Within r2SCAN+rVV10, wurtzite ZnO:Mg with 25% cation substitution and Mg columns running along the c axis (no external stress, supercell composition Zn₃₆Mg₁₂O₄₈) (remark: not checked against measurements) is found to have a √(C_33^D/ρ) of 6.77 km s⁻¹.

Within HSE06 on r2SCAN geometries, a Ga atom (bonded to 4 O; 3.18 Å from the defect) at interstitial H (charge -1; as H on metal; nearest metals Ga at 1.6 Å, Ga at 2.2 Å, Ga at 2.5 Å, Ga at 2.6 Å and Ga at 3.2 Å) in amorphous Ga2O3 (remark: such values missed their lab check; a learned potential made the glass; usually not the lowest form at this charge; includes a lasting rearrangement of the glass; the sign means little, as η is near 1) is found to have a gallium-71 quadrupolar coupling C_Q of -31.4 MHz.

individual K atom on free-standing graphene with a pore-6 defect (six atoms of one ring removed) and 6 O substitutionals on the rim sites was studied in RPBE on r2SCAN+rVV10 geometries (remark: the same calculation in r2SCAN+rVV10 missed its lab check), where its binding strength at the deepest site, measured from the isolated atom (positive if bound) equals 1.76 eV and its energy of the lowest-energy site referenced to the adatom on the pristine sheet equals -0.88 eV.

an unsupported (111) nanosheet comprising 5 cationic layers of orthorhombic Pca21-ZrO₂ (c as the polar axis, 1 O removed from each side per 46 Å² cell, 2 Cl added for every O removed) was studied in r2SCAN+rVV10 (remark: not checked against measurements; includes the effect of the field from its faces' net charge; it may have no barrier to the lower form; only metastable), where its excess stress per surface in the direction of the 7.17 Å cell edge (positive values tensile) equals 0.59 N/m, its half the slab's total excess 2D stress perpendicular to the 7.17 Å lattice vector (tensile positive) equals 2.16 N/m and its magnitude of the excess shear force per unit length per face along the 7.17 Å cell edge equals 0.10 N/m.

gaseous Nb(vinyl)Cl4 (name: tetrachloro(vinyl)niobium) was studied in ωB97M-V without VV10//ωB97X-D3(BJ) (remark: not checked against measurements), where its static isotropic electronic polarizability α_iso equals 19.5 Å³.

Within binary-encounter-Bethe (BEB) theory on Hartree-Fock orbitals with an ωB97M-V threshold, gaseous Nb(NtBu)F3 (name: (tert-butylimido)trifluoroniobium) (remark: not checked against measurements; Hartree-Fock's electronic state may differ from DFT's) is found to have an electron-impact total ionization cross section (TICS) at 100 eV of 17.9 Å², an electron-impact total ionization cross section (TICS) at 200 eV of 15.2 Å², an electron-impact total ionization cross section (TICS) at 500 eV of 9.40 Å² and an electron-impact total ionization cross section (TICS) at 1000 eV of 5.83 Å².

Within PBEsol on r2SCAN+rVV10 geometries, anatase TiO2 with 2 In for Ti and 1 O vacancy in 16 formula units (lowest arrangement found, stress-free, space group Pm, the ideal anatase cell's axes a ≤ b) (remark: not checked against measurements) is found to have a mean Z*_aa(O) of -2.92 e, a mean O BEC along b of -3.10 e and an average dynamical effective charge of oxygen in the c direction of -2.71 e.

Within r2SCAN ΔSCF on r2SCAN+rVV10 geometries, an F atom (in C4F5; bonded to C; F-C 1.30 Å) of reacted hexafluorobutadiene (split into C5H3F5 (with CH3 from the slab, with no bond to the surface) and F (on Si)) on amorphous SiO₂ bearing 4.1 silicon-bound CH₃ groups per square nanometer (θ = 0.69 nm⁻²) (remark: not checked against measurements; one small patch, and a learned potential made the glass; other products may be lower) is found to have a F 1s binding energy shift vs. C-bonded F in gaseous C₄F₆ (F–C bond length 1.35 Å) of -0.11 eV, an initial-state part of the F 1s shift (relative to F bonded to C in gaseous C4F6, 1.35 Å from its heavy neighbour) of 0.78 eV and a final-state (screening) part of the F 1s shift (relative to F bonded to C in gaseous C4F6, 1.35 Å from its heavy neighbour) of -0.89 eV.